compound  symmetry  case  method  result
triclinic SnWTe2Se2  P-1, #2  -  r2SCAN meta-GGA  Se–neighbour distance averaged over the 3 closest atoms 2.679 angstrom
RbCuTe  P4/nmm  Zn substituting for Cu, under +1% of biaxial strain in the (001) plane, 1 in 8  DFT (PBE)  lattice parameter a 4.769 angstrom; lattice parameter c 8.085 angstrom; average nearest-neighbor distance at the 4-coordinate dopant site 2.802 angstrom; change in average atomic volume 0.207 %